First-principles data

gallium zinc oxide (amorphous, 1 Ga per 2 Zn), Zn atom (bonded to 4 O; 2.40 Å from the defect) at an O vacancy (charge +2; the missing O was bonded to 1 Ga and 3 Zn; nearest metals Ga at 2.1 Å, Zn at 2.4 Å, Zn at 2.4 Å, Zn at 2.6 Å and Zn at 3.3 Å) by r2SCAN (remark: such values missed their lab check; a learned potential made the glass; includes a lasting rearrangement of the glass) => ⁶⁷Zn quadrupole coupling C_Q (eQV_zz/h) 14.9 MHz, asymmetry parameter of the nuclear quadrupole interaction 0.66
bare TiN(100) surface, Cl atom (bonded to W) of intact adsorbed WOCl4, surface coverage 0.86 nm⁻² by r2SCAN ΔSCF on r2SCAN+rVV10 geometries (remark: not checked against measurements; a charge-transfer final state, so the main line may lie higher) => BE(Cl 2p3/2) + Φ(adsorbate-free surface) − BE(Cl 2p3/2, Cl bonded to W in WOCl4 gas) -5.42 eV, Cl 2p3/2 BE shift due to final-state effects, referenced to Cl bound to W in WOCl4 vapor (WF of the adsorbate-free surface added to the BE) -1.87 eV
alpha-quartz GeO2 (space group P3_121, trigonal), defect pair of an O vacancy defect and a Hf dopant on a Ge site (Vac_O–Hf_Ge), charge +1, spin 1/2, about C1 symmetry, nucleus: O with 2 Ge at 1.74 to 1.77 Å, 1.77 Å from the atom with the most spin by DD-PBE0 on HSE06 geometries (remark: this charge is never the stable one) => ¹⁷O A_iso -84.8 MHz, ¹⁷O anisotropic hfi parameter (A∥ − a)/2 -11.9 MHz, eQV_zz/h at the ¹⁷O nucleus -7.83 MHz, Voronoi spin population of the atom 0.073 electrons
NiSi (space group Pnma, orthorhombic), Rh diffusing by the vacancy mechanism, Ni-substitutional, in a pair with V_Ni, axes chosen so that c > a > b by PBEsol on r2SCAN geometries (remark: not checked against measurements) => impurity–vacancy binding energy (positive if attractive) 0.04 eV
MgO, Nb dopant on a Mg site (Nb_Mg), q = 0, S = 3/2, near-Oh symmetry by DD-PBE0 on HSE06 geometries => net unpaired spin on all magnesium atoms combined 0.15 electrons, net unpaired spin on all niobium atoms combined 2.22 electrons, net unpaired spin on all oxygen atoms combined 0.64 electrons
TiAlN2 (space group I41/amd), P trapped at a vacancy of N, P next to 3 Al and 3 Ti, including the vacancy's formation, P taken from P2 gas, removed N referred to the pure element by RPBE on rescaled r2SCAN geometries (remark: not checked against measurements) => energy of solution ΔE_sol (ZPE not included) 3.77 eV, ZPE-corrected solution energy (ZPE from r2SCAN) 3.84 eV
indium zinc oxide (amorphous, 1 In per 5 Zn), O atom (bonded to 4 Zn; 2.79 Å from the defect) at an O vacancy holding one H (charge -1; as H on metal; the missing O was bonded to 4 Zn; nearest metals Zn at 1.9 Å, Zn at 1.9 Å, Zn at 2.0 Å, Zn at 2.5 Å and In at 3.0 Å) by HSE06 on r2SCAN geometries (remark: such values missed their lab check; a learned potential made the glass; it may ionize in a larger cell; metals trap two of the electrons, and in HSE06 such forms are almost never as stable as charge +1) => ¹⁷O quadrupole coupling C_Q (eQV_zz/h) 3.87 MHz
ZrO2(-111) (monoclinic, hydroxylated, bridging OH at 4.5 nm⁻²), F atom (bonded to C; one of 3 alike) of intact adsorbed CF3COOH, surface coverage 0.75 nm⁻² by r2SCAN ΔSCF on r2SCAN+rVV10 geometries (remark: its lab check passed, but had no case like this; at best metastable, as a reacted form is lower; a bond of the surface opens) => BE(F 1s) relative to E_vac of the surface prior to adsorption (single-line experimental calibration) 692.65 eV
SiC (space group F-43m), Ta on Si's site at the C core of the Lomer edge dislocation, Burgers vector 1/2⟨110⟩, line along ⟨110⟩, glide plane (001), core structure: 5/7 ring, one defect per 12.3 Å of line by r2SCAN (remark: not checked against measurements; the crystal between the cell's cores is strongly sheared) => (+1/0) transition level above the bulk valence band maximum for the defect at the dislocation core 1.54 eV
V_Ga near the interface of Al2O3 on Ga-terminated GaAs(001), 3.2 Å into the GaAs from interface 1, the upper cation-terminated (001) face of GaAs against Al2O3, at a site bonded to 4 As, Fermi level at the VBM of GaAs, against α-Ga by HISS (remark: one site in one model; not converged with the cell's size; a hybrid's energy for a metal is a doubtful reference; not checked against measurements) => defect formation energy E_f for q = -2 5.29 eV, defect formation energy E_f for q = -3 6.25 eV
intermediate IM2 in the Ti-O bond-breaking reaction of HF2⁻(aq) with the TiO2 model cluster Ti(OH)3-OTi(OH)3, 2 further explicit waters, etchant at 1 mol/L, a path on which the metal first binds the new group; at this point: with the bond whole and a new group other than water on the metal by ωB97M-V/SMD//B3LYP-D4 => Wiberg bond index of the Ti–O bond to the leaving group 0.58, IAO partial charge of the central Ti 1.44 e, leaving-oxygen IAO charge -0.77 e
zircon-type ZrSiO4, Ta interstitial migration, path: the lowest for long-range travel along one line, charge +2 by PBEsol (remark: the supercell may bias an open shell's anisotropy; not checked against measurements) => lowest eigenvalue of the saddle-point elastic dipole tensor relative to the orientation-averaged ground state (positive for lattice expansion) -9.0 eV, second-largest eigenvalue of the migration dipole tensor P_sad − ⟨Pgs⟩, ground state averaged over its orientations, positive sign for dilation 2.3 eV, ΔP_max, largest principal elastic dipole of the transition state after subtracting the orientation-averaged ground-state dipole (positive for dilatation of the crystal) 7.0 eV
interstitial hydrogen near the Si3N4/Si(111) heterointerface, 4.1 Å into Si from interface 2, 2 Si bonds at q = +1, 1 Si bonds at q = -1 by HSE06 (remark: one site in one model; this method missed its lab check) => isotropic HFCC (29Si) of the atom with the largest spin population, charge state 0 -109.9 MHz
HfSiO4 (space group I41/amd), vanadium (V, which isn't a vacancy) on Hf's site, net spin 0 μB at charge +1 and 1 μB at charge 0 by HSE06 (remark: such energies were too low in their lab check) => vertical emission energy for radiative electron capture at charge state +1 5.23 eV, vertical optical ionization energy, electron to the conduction band, initial charge state 0 6.92 eV, Eem^vert (h⁺ capture, initial q = 0) 0.33 eV, vertical optical transition energy for hole ionization at q = +1 2.01 eV
amorphous phase of In-Ga-Zn-O with 2:1:1 cation stoichiometry, Zn atom (bonded to 5 O; 2.20 Å from the defect) at an O vacancy (charge 0; the missing O was bonded to 2 In, 1 Ga and 1 Zn; nearest metals Ga at 2.2 Å, Zn at 2.2 Å, In at 2.3 Å, In at 2.6 Å and In at 3.0 Å) by r2SCAN (remark: such values missed their lab check; a learned potential made the glass; includes a lasting rearrangement of the glass) => ⁶⁷Zn quadrupole coupling C_Q (eQV_zz/h) 25.9 MHz, asymmetry parameter of the nuclear quadrupole interaction 0.22
monoclinic HfO2, defect pair of an O vacancy defect and a Ca dopant on a Hf site (Vac_O–Ca_Hf), charge +1, spin 1/2, on the O site with 3 Hf at a mean 2.08 Å, about C1 symmetry, nucleus: O with 4 Hf at 2.14 to 2.24 Å, 2.71 Å from the atom with the most spin by r2SCAN on HSE06 geometries (remark: this charge is never the stable one; in a test radical the isotropic part was over 25% off the all-electron value) => ¹⁷O A_iso -4.23 MHz, ¹⁷O anisotropic hfi parameter (A∥ − a)/2 -4.23 MHz